Simulation summary

Within r2SCAN+rVV10, a surface Al atom (bonded to H and 3 N; 1.9 Å below the adsorbate-free surface's top heavy atom) beside intact adsorbed SiH4 on AlN(0001) with 0.75 F per top-layer Al atom (coverage 1.00 per nm²) (remark: the slab has an unscreened polarization field; a bond of the surface opens) is found to have an Al–H bond length of 1.75 Å, a d_min(Al–N) of 1.85 Å and a maximum bond distance r_max(Al–N) of 1.88 Å.